Computed values

* Σ3 [1-10](111) symmetric tilt grain boundary in NiAl of CsCl type, doped with O on an interstitial site, 1 solute atom per 0.57 nm²: r2SCAN (remark: not checked against measurements) segregation energy from an interstitial site in bulk NiAl (negative if bound) (most stable site) -1.41 eV